We ran r2SCAN on Sr6TiRu2O12 [C2/m] and found that its rms displacement at 298 K (Ru, a) is 0.049 Å, its rms displacement at 298 K (Ru, b) is 0.049 Å, its rms displacement at 298 K (Ru, c) is 0.056 Å, its rms displacement at 298 K (O, a) is 0.090 Å, its rms displacement at 298 K (O, b) is 0.089 Å and its rms displacement at 298 K (O, c) is 0.085 Å.
We ran r²SCAN+U on Sc2VMoO6 [No. 146] and found that its rms displacement at 298 K (Sc, c) is 0.067 Å, its rms displacement at 298 K (Sc, perpendicular to c) is 0.064 Å, its rms displacement at 298 K (V, c) is 0.062 Å, its rms displacement at 298 K (V, perpendicular to c) is 0.058 Å, its rms displacement at 298 K (Mo, c) is 0.058 Å and its rms displacement at 298 K (Mo, perpendicular to c) is 0.055 Å.
When Ca2Cr2O5 [Ima2] is calculated with r²SCAN+U, the rms displacement at 298 K (O, a) is 0.088 Å, the rms displacement at 298 K (O, b) is 0.082 Å and the rms displacement at 298 K (O, c) is 0.100 Å.
When BaMoO3(SeO3) [No. 14] is calculated with r2SCAN, the rms displacement at 298 K (Se, a) is 0.081 Å, the rms displacement at 298 K (Se, b) is 0.084 Å, the rms displacement at 298 K (Se, c) is 0.099 Å, the rms displacement at 298 K (O, a) is 0.119 Å, the rms displacement at 298 K (O, b) is 0.111 Å and the rms displacement at 298 K (O, c) is 0.118 Å.
When BaCrP2O7 [No. 2] is calculated with r²SCAN+U, the rms displacement at 298 K (P, a) is 0.081 Å, the rms displacement at 298 K (P, b) is 0.095 Å, the rms displacement at 298 K (P, c) is 0.074 Å, the rms displacement at 298 K (O, a) is 0.107 Å, the rms displacement at 298 K (O, b) is 0.120 Å and the rms displacement at 298 K (O, c) is 0.095 Å.
We ran r2SCAN on breyite (CaSiO3) [No. 2] and found that its rms displacement at 298 K (Ca, a) is 0.092 Å, its rms displacement at 298 K (Ca, b) is 0.090 Å, its rms displacement at 298 K (Ca, c) is 0.084 Å, its rms displacement at 298 K (Si, a) is 0.075 Å, its rms displacement at 298 K (Si, b) is 0.074 Å and its rms displacement at 298 K (Si, c) is 0.071 Å.
We ran r2SCAN on YAgW2O8 [C2/m] and found that its rms displacement at 298 K (Ag, a) is 0.129 Å, its rms displacement at 298 K (Ag, b) is 0.245 Å, its rms displacement at 298 K (Ag, c) is 0.121 Å, its rms displacement at 298 K (Y, a) is 0.070 Å, its rms displacement at 298 K (Y, b) is 0.076 Å and its rms displacement at 298 K (Y, c) is 0.076 Å.
We ran r²SCAN+U on MnIn2F6 [No. 2] and found that its rms displacement at 298 K (F, a) is 0.124 Å, its rms displacement at 298 K (F, b) is 0.122 Å and its rms displacement at 298 K (F, c) is 0.128 Å.
We ran r2SCAN on Hg2GeSiP4 [No. 82] and found that its rms displacement at 298 K (P, c) is 0.094 Å and its rms displacement at 298 K (P, perpendicular to c) is 0.089 Å.
We ran r2SCAN on monoclinic La2Ti2O7 and found that its rms displacement at 298 K (La, a) is 0.065 Å, its rms displacement at 298 K (La, b) is 0.083 Å, its rms displacement at 298 K (La, c) is 0.092 Å, its rms displacement at 298 K (Ti, a) is 0.072 Å, its rms displacement at 298 K (Ti, b) is 0.064 Å and its rms displacement at 298 K (Ti, c) is 0.066 Å.
We ran r2SCAN on VBe12 [No. 139] and found that its rms displacement at 298 K (V, c) is 0.052 Å, its rms displacement at 298 K (V, perpendicular to c) is 0.056 Å, its rms displacement at 298 K (Be, c) is 0.076 Å and its rms displacement at 298 K (Be, perpendicular to c) is 0.072 Å.
We ran r2SCAN on BaAl2TeO6 [No. 15] and found that its rms displacement at 298 K (Te, a) is 0.087 Å, its rms displacement at 298 K (Te, b) is 0.076 Å, its rms displacement at 298 K (Te, c) is 0.081 Å, its rms displacement at 298 K (O, a) is 0.107 Å, its rms displacement at 298 K (O, b) is 0.113 Å and its rms displacement at 298 K (O, c) is 0.090 Å.
When Mg6MnVO8 [P4/mmm] is calculated with r²SCAN+U, the rms displacement at 298 K (O, c) is 0.066 Å and the rms displacement at 298 K (O, perpendicular to c) is 0.066 Å.
We ran r2SCAN on rutile GeO2 [No. 136] and found that its rms displacement at 298 K (Ge, c) is 0.043 Å, its rms displacement at 298 K (Ge, perpendicular to c) is 0.052 Å, its rms displacement at 298 K (O, c) is 0.054 Å and its rms displacement at 298 K (O, perpendicular to c) is 0.065 Å.
We ran r2SCAN on Ca2GaSbO6 [P21/c] and found that its rms displacement at 298 K (Ca, a) is 0.078 Å, its rms displacement at 298 K (Ca, b) is 0.078 Å, its rms displacement at 298 K (Ca, c) is 0.080 Å, its rms displacement at 298 K (Ga, a) is 0.061 Å, its rms displacement at 298 K (Ga, b) is 0.060 Å and its rms displacement at 298 K (Ga, c) is 0.059 Å.
We ran r2SCAN on LiCuF4 [No. 14] and found that its rms displacement at 298 K (F, a) is 0.126 Å, its rms displacement at 298 K (F, b) is 0.131 Å and its rms displacement at 298 K (F, c) is 0.125 Å.
We ran r²SCAN+rVV10 on BaZnMnSe3 [No. 63] and found that its rms displacement at 298 K (Mn, a) is 0.122 Å, its rms displacement at 298 K (Mn, b) is 0.143 Å, its rms displacement at 298 K (Mn, c) is 0.111 Å, its rms displacement at 298 K (Se, a) is 0.104 Å, its rms displacement at 298 K (Se, b) is 0.108 Å and its rms displacement at 298 K (Se, c) is 0.103 Å.
We ran r2SCAN on Zr3ZnN [No. 63] and found that its rms displacement at 298 K (Zr, a) is 0.063 Å, its rms displacement at 298 K (Zr, b) is 0.067 Å, its rms displacement at 298 K (Zr, c) is 0.064 Å, its rms displacement at 298 K (Zn, a) is 0.093 Å, its rms displacement at 298 K (Zn, b) is 0.078 Å and its rms displacement at 298 K (Zn, c) is 0.076 Å.
When SbO(AsO4) [No. 19] is calculated with r2SCAN, the rms displacement at 298 K (O, a) is 0.096 Å, the rms displacement at 298 K (O, b) is 0.090 Å and the rms displacement at 298 K (O, c) is 0.099 Å.
We ran r2SCAN on La2YInO6 [P21/c] and found that its rms displacement at 298 K (La, a) is 0.077 Å, its rms displacement at 298 K (La, b) is 0.073 Å, its rms displacement at 298 K (La, c) is 0.082 Å, its rms displacement at 298 K (Y, a) is 0.067 Å, its rms displacement at 298 K (Y, b) is 0.065 Å and its rms displacement at 298 K (Y, c) is 0.069 Å.
When HfSi2O6 [C2/c] is calculated with r2SCAN, the rms displacement at 298 K (Hf, a) is 0.062 Å, the rms displacement at 298 K (Hf, b) is 0.061 Å, the rms displacement at 298 K (Hf, c) is 0.066 Å, the rms displacement at 298 K (Si, a) is 0.065 Å, the rms displacement at 298 K (Si, b) is 0.075 Å and the rms displacement at 298 K (Si, c) is 0.064 Å.
When Co5GaAl4 [P4/mmm] is calculated with r2SCAN, the rms displacement at 298 K (Co, c) is 0.058 Å, the rms displacement at 298 K (Co, perpendicular to c) is 0.059 Å, the rms displacement at 298 K (Ga, c) is 0.060 Å, the rms displacement at 298 K (Ga, perpendicular to c) is 0.061 Å, the rms displacement at 298 K (Al, c) is 0.061 Å and the rms displacement at 298 K (Al, perpendicular to c) is 0.062 Å.
When BeZnSn2As4 [No. 82] is calculated with r2SCAN, the rms displacement at 298 K (As, c) is 0.090 Å and the rms displacement at 298 K (As, perpendicular to c) is 0.090 Å.
We ran r2SCAN on Sr2Cu(HSeO3)2(SeO3)2 [P-1] and found that its rms displacement at 298 K (O, a) is 0.118 Å, its rms displacement at 298 K (O, b) is 0.122 Å and its rms displacement at 298 K (O, c) is 0.133 Å.
When CdZnGe2P4 [No. 82] is calculated with r2SCAN, the rms displacement at 298 K (Cd, c) is 0.107 Å, the rms displacement at 298 K (Cd, perpendicular to c) is 0.102 Å, the rms displacement at 298 K (Zn, c) is 0.102 Å, the rms displacement at 298 K (Zn, perpendicular to c) is 0.100 Å, the rms displacement at 298 K (Ge, c) is 0.080 Å and the rms displacement at 298 K (Ge, perpendicular to c) is 0.083 Å.
When Sr4Zr4O11 [No. 1] is calculated with r2SCAN, the rms displacement at 298 K (Sr, a) is 0.087 Å, the rms displacement at 298 K (Sr, b) is 0.097 Å, the rms displacement at 298 K (Sr, c) is 0.091 Å, the rms displacement at 298 K (Zr, a) is 0.062 Å, the rms displacement at 298 K (Zr, b) is 0.063 Å and the rms displacement at 298 K (Zr, c) is 0.060 Å.
We ran r2SCAN on Sr2CuTeO6 [No. 87] and found that its rms displacement at 298 K (Sr, c) is 0.096 Å, its rms displacement at 298 K (Sr, perpendicular to c) is 0.082 Å, its rms displacement at 298 K (Cu, c) is 0.091 Å, its rms displacement at 298 K (Cu, perpendicular to c) is 0.063 Å, its rms displacement at 298 K (Te, c) is 0.064 Å and its rms displacement at 298 K (Te, perpendicular to c) is 0.056 Å.
When SrYCuTe2Se [No. 63] is calculated with r²SCAN+rVV10, the rms displacement at 298 K (Cu, a) is 0.148 Å, the rms displacement at 298 K (Cu, b) is 0.122 Å, the rms displacement at 298 K (Cu, c) is 0.122 Å, the rms displacement at 298 K (Te, a) is 0.093 Å, the rms displacement at 298 K (Te, b) is 0.091 Å and the rms displacement at 298 K (Te, c) is 0.099 Å.
We ran r2SCAN on ScGaTeO6 [No. 163] and found that its rms displacement at 298 K (O, c) is 0.073 Å and its rms displacement at 298 K (O, perpendicular to c) is 0.069 Å.
When La2ZnO4 [No. 62] is calculated with r2SCAN, the rms displacement at 298 K (O, a) is 0.089 Å, the rms displacement at 298 K (O, b) is 0.095 Å and the rms displacement at 298 K (O, c) is 0.101 Å.
We ran r²SCAN+U on ErFeO3 [Pnma] and found that its rms displacement at 298 K (O, a) is 0.072 Å, its rms displacement at 298 K (O, b) is 0.078 Å and its rms displacement at 298 K (O, c) is 0.074 Å.
When Er2Y5Pd2Te2 [No. 44] is calculated with r2SCAN, the rms displacement at 298 K (Er, a) is 0.113 Å, the rms displacement at 298 K (Er, b) is 0.091 Å, the rms displacement at 298 K (Er, c) is 0.102 Å, the rms displacement at 298 K (Y, a) is 0.096 Å, the rms displacement at 298 K (Y, b) is 0.096 Å and the rms displacement at 298 K (Y, c) is 0.097 Å.